compound	symmetry	theory	density of states within about 0.4 eV of the Fermi level [states/eV per atom]
Sc$_{3}$Te$_{4}$	Cmmm	r2SCAN+SOC	0.407